Calculated properties

V₂Cr₃Fe in R-3m / PBEsol / DOS near E_F (about ±0.2 eV): 1.624 states/eV per atom